First-principles data

Calculations on Ru substituting for Ir at the Σ3 (111)[1-10] symmetric tilt grain boundary in CsCl-type IrAl (one solute atom per 0.62 nm²) with PBEsol (remark: not checked against measurements) yield an E<sub>seg</sub>,min (from a substitutional site in bulk IrAl, negative if bound) of 0.61 eV.